According to rev-vdW-DF2, the bond scission of adsorbed SiHCl that gives SiCl* and H* on molybdenum (321) (remark: this method missed its lab check) has an activation energy from the adsorbed reactant of 0.04 eV.
At the optB88-vdW//rev-vdW-DF2 level, the reaction PH* → H* + P* on Ni/Si-terminated NiSi(010) (axes b < a < c) (remark: the same calculation in rev-vdW-DF2 missed its lab check) shows an activation energy from the adsorbed reactant of 0.17 eV.
At the rev-vdW-DF2 level, the bond scission of adsorbed CH3CNHCH2 that gives CH3CNHCH* and H* on rhodium (111) (remark: this method missed its lab check) shows an activation energy from the adsorbed reactant of 0.45 eV.
At the RPBE//rev-vdW-DF2 level, H2_ad → 2 H_ad on Ru(0001) with a preadsorbed O layer of 7.9 atoms nm⁻² (supercell area of 1.02 nm²) shows an activation energy from the adsorbed reactant of 0.18 eV, a reverse barrier height, E_b,rev, from products at infinite separation on the surface of 0.23 eV, a transition-state energy referenced to the vapour-phase reactant of 0.06 eV and a ΔE_a,app (covered − clean), with gas-phase reference states of 0.30 eV.